Calculated properties

Cd1 N2 Zr1 (No. 166), C_{N} center, substituted fraction x = 1/14 / GGA-PBE (remark: doubtful: it includes the strain energy of another functional's geometry) / substitution energy E_sub: 3.00 eV